Computed values

Calculations on the (11-20) face of WC-type molybdenum phosphide (6.4 Å thin film) with PBE yield an E_vac − EF of 4.67 eV.
Calculations on the (11-20) face of PdGa2Al2Ge (R3m) (8.6 Å thin film) with PBEsol yield an E_vac − EF of 4.49 eV.
Calculations on the (10-10) face of β-tin nitride (P6_3/m) (7.6 Å thin film) with PBEsol yield an E_vac − EF of 5.93 eV.
With PBEsol, we obtain for the (010) face of Zr3TiN2 (Amm2) (7.7 Å thin film) an E_vac − EF of 3.40 eV.